alpha-alumina (space group R-3c), Zn-N pair (Zn_Al–N_O), lowest-energy configuration for each charge state
functional: hybrid DFT (HSE06)
remark: the supercell may bias an open shell's anisotropy; not checked against measurements
lowest eigenvalue of the elastic dipole tensor in charge state 0 (positive for lattice expansion): 9.0 eV
second-largest principal component of the elastic dipole tensor for charge state 0 (positive if the defect expands the lattice): 10.5 eV
highest principal component of the elastic dipole tensor, P_max (charge state 0, positive for expansion of the host): 18.0 eV

zinc-blende GaAs (space group F-43m), Ag on Ga's site, in its lowest form at each charge
functional: DFT (r2SCAN)
P_min (q = -1, EF at VBM), lowest principal value of the elastic dipole tensor Pij (P > 0 for expansion): -2.1 eV
intermediate principal component of the defect elastic dipole in charge state -1, Fermi energy at the valence-band maximum, positive for a defect that expands the host: 4.8 eV
largest elastic dipole eigenvalue at charge -1, Fermi energy at the valence-band maximum (positive if the lattice expands): 4.8 eV

aluminum nitride, Sc-Hf pair (Sc_Al–Hf_Al), lowest-energy configuration for each charge state
functional: DFT (r2SCAN)
remark: not checked against measurements
P_min (q = +1, EF at VBM), lowest principal value of the elastic dipole tensor Pij (P > 0 for expansion): 18.2 eV
intermediate principal component of the defect elastic dipole in charge state +1, Fermi energy at the valence-band maximum, positive for a defect that expands the host: 19.7 eV
largest elastic dipole eigenvalue at charge +1, Fermi energy at the valence-band maximum (positive if the lattice expands): 20.5 eV

β-gallium oxide (space group C2/m), N-Hf pair (N_O–Hf_Ga), lowest-energy configuration for each charge state
functional: hybrid DFT (HSE06)
remark: the pair may not be bound; the supercell may bias an open shell's anisotropy; not checked against measurements
P_min (q = +1, EF at VBM), lowest principal value of the elastic dipole tensor Pij (P > 0 for expansion): 8.0 eV
intermediate principal component of the defect elastic dipole in charge state +1, Fermi energy at the valence-band maximum, positive for a defect that expands the host: 12.2 eV
largest elastic dipole eigenvalue at charge +1, Fermi energy at the valence-band maximum (positive if the lattice expands): 13.9 eV

monoclinic zirconia (space group P21/c), La-Al pair (La_Zr–Al_Zr), lowest-energy configuration for each charge state
functional: DFT (r2SCAN)
remark: not checked against measurements
P_min (q = -2, EF at VBM), lowest principal value of the elastic dipole tensor Pij (P > 0 for expansion): -0.2 eV
intermediate principal component of the defect elastic dipole in charge state -2, Fermi energy at the valence-band maximum, positive for a defect that expands the host: 8.7 eV
largest elastic dipole eigenvalue at charge -2, Fermi energy at the valence-band maximum (positive if the lattice expands): 23.1 eV

rutile germanium dioxide (space group P42/mnm), N-Ga pair (N_O–Ga_Ge), lowest-energy configuration for each charge state
functional: DFT (r2SCAN)
remark: depends on the cell's size; not checked against measurements
P_min (q = +4, EF at VBM), lowest principal value of the elastic dipole tensor Pij (P > 0 for expansion): 18.3 eV
intermediate principal component of the defect elastic dipole in charge state +4, Fermi energy at the valence-band maximum, positive for a defect that expands the host: 24.4 eV
largest elastic dipole eigenvalue at charge +4, Fermi energy at the valence-band maximum (positive if the lattice expands): 35.5 eV

4H-SiC (space group P63mc), B on C's site next to Ga on Si's site, in its lowest form at each charge
functional: DFT (r2SCAN)
remark: the pair may not be bound; not checked against measurements
P_min (q = -2, EF at VBM), lowest principal value of the elastic dipole tensor Pij (P > 0 for expansion): 10.3 eV
intermediate principal component of the defect elastic dipole in charge state -2, Fermi energy at the valence-band maximum, positive for a defect that expands the host: 11.2 eV
largest elastic dipole eigenvalue at charge -2, Fermi energy at the valence-band maximum (positive if the lattice expands): 19.2 eV

zirconium silicate (space group I41/amd), H-P pair (H_i–P_Si), lowest-energy configuration for each charge state
functional: DFT (r2SCAN)
remark: the pair may not be bound; not checked against measurements
P_min (q = +2, EF at VBM), lowest principal value of the elastic dipole tensor Pij (P > 0 for expansion): -1.8 eV
intermediate principal component of the defect elastic dipole in charge state +2, Fermi energy at the valence-band maximum, positive for a defect that expands the host: -0.1 eV
largest elastic dipole eigenvalue at charge +2, Fermi energy at the valence-band maximum (positive if the lattice expands): 5.6 eV

zinc oxide, Pb substituting for Zn, lowest-energy configuration for each charge state
functional: DFT (r2SCAN)
remark: not checked against measurements
P_min (q = +2, EF at VBM), lowest principal value of the elastic dipole tensor Pij (P > 0 for expansion): 12.5 eV
intermediate principal component of the defect elastic dipole in charge state +2, Fermi energy at the valence-band maximum, positive for a defect that expands the host: 16.4 eV
largest elastic dipole eigenvalue at charge +2, Fermi energy at the valence-band maximum (positive if the lattice expands): 16.4 eV

monoclinic HfO2 (space group P21/c), Sr on Hf's site next to a vacancy of O, in its lowest form at each charge
functional: hybrid DFT (HSE06)
remark: not checked against measurements
P_min (q = -2, EF at VBM), lowest principal value of the elastic dipole tensor Pij (P > 0 for expansion): 6.4 eV
intermediate principal component of the defect elastic dipole in charge state -2, Fermi energy at the valence-band maximum, positive for a defect that expands the host: 13.1 eV
largest elastic dipole eigenvalue at charge -2, Fermi energy at the valence-band maximum (positive if the lattice expands): 23.1 eV

indium phosphide, interstitial C, lowest-energy structure on the migration pathway
functional: DFT (r2SCAN)
remark: this method missed its lab check
lowest eigenvalue of the elastic dipole tensor in charge state 0 (positive for lattice expansion): 2.3 eV
second-largest principal component of the elastic dipole tensor for charge state 0 (positive if the defect expands the lattice): 7.3 eV
highest principal component of the elastic dipole tensor, P_max (charge state 0, positive for expansion of the host): 10.6 eV

gallium nitride, Li-Fe pair (Li_Ga–Fe_Ga), lowest-energy configuration for each charge state
functional: DD-r²SCAN
remark: the spin is unsure; not checked against measurements
lowest eigenvalue of the elastic dipole tensor in charge state 0 (positive for lattice expansion): 2.1 eV
second-largest principal component of the elastic dipole tensor for charge state 0 (positive if the defect expands the lattice): 3.9 eV
highest principal component of the elastic dipole tensor, P_max (charge state 0, positive for expansion of the host): 6.3 eV

HZO (space group Pc), N-La pair (N_O–La_Hf), alloy with ordered site occupancies, energetically preferred defect structure taken separately for each charge
functional: DD-r²SCAN
remark: the pair may not be bound; not checked against measurements
P_min (q = -2, EF at VBM), lowest principal value of the elastic dipole tensor Pij (P > 0 for expansion): 19.2 eV
intermediate principal component of the defect elastic dipole in charge state -2, Fermi energy at the valence-band maximum, positive for a defect that expands the host: 27.4 eV
largest elastic dipole eigenvalue at charge -2, Fermi energy at the valence-band maximum (positive if the lattice expands): 33.7 eV

gold, In–vacancy pair (Vac_Au–In_Au), lowest-energy structure on the migration pathway
functional: DFT (PBEsol)
remark: a rival form or path lies close; this method missed its lab check
minimum principal component of the elastic dipole tensor (positive = expansive): -4.9 eV
intermediate eigenvalue of the elastic dipole tensor (positive for lattice expansion): -4.3 eV
largest principal value of the elastic dipole tensor (positive for lattice expansion): -3.9 eV

silicon, Te-Au pair (Te_Si–Au_Si), lowest-energy configuration for each charge state
functional: hybrid DFT (HSE06)
P_min (q = -1, EF at VBM), lowest principal value of the elastic dipole tensor Pij (P > 0 for expansion): 8.5 eV
intermediate principal component of the defect elastic dipole in charge state -1, Fermi energy at the valence-band maximum, positive for a defect that expands the host: 10.3 eV
largest elastic dipole eigenvalue at charge -1, Fermi energy at the valence-band maximum (positive if the lattice expands): 10.3 eV

carbon (space group Fd-3m), C-As pair (C_i–As_C), lowest-energy configuration for each charge state
functional: hybrid DFT (HSE06)
lowest eigenvalue of the elastic dipole tensor in charge state 0 (positive for lattice expansion): 36.7 eV
second-largest principal component of the elastic dipole tensor for charge state 0 (positive if the defect expands the lattice): 48.9 eV
highest principal component of the elastic dipole tensor, P_max (charge state 0, positive for expansion of the host): 96.2 eV

gallium phosphide, Mo substituting for Ga, lowest-energy configuration for each charge state
functional: DFT (r2SCAN)
remark: not checked against measurements
lowest eigenvalue of the elastic dipole tensor in charge state 0 (positive for lattice expansion): 0.7 eV
second-largest principal component of the elastic dipole tensor for charge state 0 (positive if the defect expands the lattice): 0.7 eV
highest principal component of the elastic dipole tensor, P_max (charge state 0, positive for expansion of the host): 2.2 eV

germanium, In–vacancy pair (Vac_Ge–In_Ge), lowest-energy configuration for each charge state
functional: DFT (r2SCAN)
lowest eigenvalue of the elastic dipole tensor in charge state 0 (positive for lattice expansion): -15.2 eV
second-largest principal component of the elastic dipole tensor for charge state 0 (positive if the defect expands the lattice): -5.8 eV
highest principal component of the elastic dipole tensor, P_max (charge state 0, positive for expansion of the host): -0.6 eV

zircon-type hafnium silicate, interstitial Be, lowest-energy structure on the migration pathway
functional: DFT (r2SCAN)
remark: not checked against measurements
P_min (q = +2, EF at VBM), lowest principal value of the elastic dipole tensor Pij (P > 0 for expansion): 3.6 eV
intermediate principal component of the defect elastic dipole in charge state +2, Fermi energy at the valence-band maximum, positive for a defect that expands the host: 6.1 eV
largest elastic dipole eigenvalue at charge +2, Fermi energy at the valence-band maximum (positive if the lattice expands): 7.2 eV

alpha-quartz silica (space group P3221), Li-N pair (Li_i–N_O), lowest-energy configuration for each charge state
functional: DFT (r2SCAN)
remark: the supercell may bias an open shell's anisotropy; not checked against measurements
P_min (q = +1, EF at VBM), lowest principal value of the elastic dipole tensor Pij (P > 0 for expansion): 0.0 eV
intermediate principal component of the defect elastic dipole in charge state +1, Fermi energy at the valence-band maximum, positive for a defect that expands the host: 2.2 eV
largest elastic dipole eigenvalue at charge +1, Fermi energy at the valence-band maximum (positive if the lattice expands): 3.4 eV